Simulation summary

CH3CH2CH3 adsorbed on Al-terminated Al3Ta(110)
functional: rev-vdW-DF2
d(C–C) in the adsorbate: 1.53 Å

AlH2(Me-amd) adsorbed on Al/Co-terminated CoAl(110), Me-amd: N,N'-dimethylacetamidinate
functional: rev-vdW-DF2
d(C–C) in the adsorbate: 1.50 Å
aluminum–hydrogen bond length in the adsorbate: 1.95 Å

Al(Me-amd)(CH3) adsorbed on Ni(111), Me-amd: N,N'-dimethylacetamidinate
functional: rev-vdW-DF2
d(C–C) in the adsorbate: 1.51 Å

SiH$_{3}$N(C(CH$_{3}$)(NCH$_{3}$))(CH$_{3}$) on Co/Si-terminated CoSi(100)
functional: rev-vdW-DF2
remark: some starts fell apart, so it may be short-lived
d(C–C) in the adsorbate: 1.50 Å
nitrogen–silicon bond length in the adsorbate: 1.93 Å
longest Si-H bond length in the adsorbate: 1.81 Å

NiH(tmeda)Cl adsorbed on Al/Ni-terminated NiAl(110), tmeda: tetramethylethylenediamine
functional: rev-vdW-DF2
d(C–C) in the adsorbate: 1.51 Å
nickel–chlorine bond length in the adsorbate: 2.34 Å
nickel–hydrogen bond length in the adsorbate: 1.56 Å

W(C$_{2}$H$_{5}$)F$_{2}$(ads) on W(110)
functional: rev-vdW-DF2
d(C–C) in the adsorbate: 1.53 Å
longest W-F bond length in the adsorbate: 2.12 Å

CH$_{3}$CH(CH$_{3}$)CH$_{3}$ adsorbate on Al$_{3}$Ti(110), Al-terminated
functional: rev-vdW-DF2
d(C–C) in the adsorbate: 1.53 Å

CH$_{3}$CH$_{2}$CH$_{3}$ adsorbate on a Sc/Si-terminated ScSi(010) slab (bulk axes c < a < b)
functional: rev-vdW-DF2
remark: the program warned about an electronic state
d(C–C) in the adsorbate: 1.53 Å

CH3CH2CH2CH3 adsorbed on Si-terminated NbSi2(10-12)
functional: rev-vdW-DF2
d(C–C) in the adsorbate: 1.53 Å

cyclo[CH2CH2CH2CH2CH2CH2] adsorbed on Mo/N-terminated β-Mo2N(001)
functional: rev-vdW-DF2
d(C–C) in the adsorbate: 1.53 Å

Ti(N(CH3)2)2(C2H4)Cl adsorbed on Al-terminated γ-TiAl(110)
functional: rev-vdW-DF2
d(C–C) in the adsorbate: 1.47 Å
longest Ti-N bond length in the adsorbate: 2.35 Å
longest C-N bond length in the adsorbate: 1.48 Å
titanium–chlorine bond length in the adsorbate: 2.47 Å

Co(CH$_{3}$N(CH$_{3}$)CH$_{2}$CHN(CH$_{3}$)CH$_{3}$)Cl$_{2}$(ads) on CoSi$_{2}$(111) (Si termination)
functional: rev-vdW-DF2
remark: a bond is so stretched that an adsorbate may be little more than its pieces; some starts fell apart, so it may be short-lived
d(C–C) in the adsorbate: 1.53 Å
cobalt–chlorine bond length in the adsorbate: 2.43 Å